Simulation summary

We ran r²SCAN+rVV10 on the band of the O-H stretch of OH bonded to Si (one mode per cell) at the reacting site after the step O-SiMe3* + BCl3 → O-BCl2* + SiMe3Cl (earlier: SiMe3(NMe2) binds at O-H and loses NMe2 as HNMe2) on α-cristobalite SiO2(101) slab bearing 4.9 single silanols (≡Si-OH) per square nanometer of surface (1.6 nm² supercell) (remark: the product may have lower forms) and found that its mean length of the stretching bonds is 0.962 Å and its Cartesian force constant between the bond's two atoms (along the bond) is 49.7 eV/Å².